{"compound": "B–C–N–H glass (58 at.% B, 8 at.% C, 29 at.% N and 5 at.% H, ρ = 2.771 g/cm³)", "method": "r2SCAN+rVV10", "remark": "a learned potential made the glass", "Cahill-Watson-Pohl minimum thermal conductivity at T = 300 K [W/m·K]": 1.9, "high-temperature limit of the Cahill-Pohl minimum thermal conductivity [W/m·K]": 4.5, "longitudinal acoustic velocity [km/s]": 13.0, "S-wave velocity [km/s]": 7.84}